Calculated properties

crystal; symmetry; system; theory; remark; highest power factor over relaxation time (300 K) [×10¹⁰ W/(m K² s)]; highest power factor over relaxation time (600 K) [×10¹⁰ W/(m K² s)]; highest power factor over relaxation time (900 K) [×10¹⁰ W/(m K² s)]
Ag₆CrSiO₈; #141; electrons; HSE06 + spin-orbit coupling; -; 3.1; 8.4; 16
RbAuF6; R-3; holes; HSE06 + spin-orbit coupling; The holes are so heavy that they may hop rather than move in bands, which the calculation assumes; 4.9; 3.4; 2.6
MgZn₂Se₃; #9; holes; HSE06 + spin-orbit coupling; -; 7.6; 26; 47
Cs₂Te₂; #55; electrons; r2SCAN + spin-orbit coupling; The undoped crystal's own electrons and holes change the coefficient by 10 μV/K or more up to 10¹⁸ per cm³ at 900 K, and the second set's often at heavier doping and lower temperature too. Those values hang on the gap, and on giving electrons and holes the same relaxation time. r2SCAN usually makes a gap too narrow. HSE06 gives these bands a gap of 1.74 eV; 9.1; 18; 23
ScAs3O9; Cc; electrons; r2SCAN + spin-orbit coupling; -; 3.2; 8.2; 13
MoTe₂ (molybdenum(IV) telluride); #187; electrons; r2SCAN + spin-orbit coupling; The undoped crystal's own electrons and holes change the coefficient by 10 μV/K or more up to 10¹⁸ per cm³ at 900 K, and the second set's often at heavier doping and lower temperature too. Those values hang on the gap, and on giving electrons and holes the same relaxation time. r2SCAN usually makes a gap too narrow. HSE06 gives these bands a gap of 1.25 eV; 31; 64; 83
NaBaIrH₆; #216; holes; r2SCAN + spin-orbit coupling; The holes are so heavy that they may hop rather than move in bands, which the calculation assumes; 2.9; 1.7; 1.2
HfTi2Pt4Sb4; I-42m; holes; r2SCAN + spin-orbit coupling; The undoped crystal's own electrons and holes change the coefficient by 10 μV/K or more up to 10¹⁹ per cm³ at 900 K, and the second set's often at heavier doping and lower temperature too. Those values hang on the gap, and on giving electrons and holes the same relaxation time. HSE06 gives these bands a gap of 1.36 eV; 15; 34; 46